First-principles data

Fe2MnAl [I4/mmm], (100) surface by r2SCAN meta-GGA => work function 4.16 eV
(10-11) ordered Ba0.5Sr0.5CaSiO4 surface [#147] by r2SCAN meta-GGA => surface energy 0.94 J/m²